When AgPS3 [P42/mnm, tetragonal] is calculated with r²SCAN+rVV10, the shear modulus μ is 3 GPa and the Young's modulus E is 10 GPa.
We ran HSEsol on ordered Cd0.5Zn0.5Se [P-4m2, tetragonal] and found that its heat of formation is -0.78 eV per atom.
When Ta2W6CoAl [P4/mmm] is calculated with DFT-r2SCAN (remark: the magnetic order is undecided), the max. atomic moment is 1.67 μB, the saturation magnetization is 0.17 T, the abs((N_↑ − N_↓)/(N_↑ + N_↓)) at E_F is 2 % and the energy advantage of parallel spin alignment over the best alternative arrangement is 3 meV per magnetic atom.
We ran DFT-r2SCAN on Be3N4W [P63mc, hexagonal] and found that its atomic volume is 8.9 Å^3/atom.
We ran DFT-r2SCAN on NiO9V3 [P-1, triclinic] and found that its K_0 is 45 GPa.
When RbAg2AsS4 [I-42m] is calculated with DFT-r2SCAN, the calculated E_g^dir is 1.48 eV.
When CuHf2N3 [R-3m, rhombohedral] is calculated with DFT-HSE06, the calculated bandgap energy is 2.39 eV.
We ran the study of a defect (r²SCAN, against HSE06's band edges, with one trapped carrier's self-interaction removed) on N_O in O5Sr2W [P21/c, monoclinic] and found that its defect formation energy at mid-gap under the most favorable growth conditions is 0.67 eV.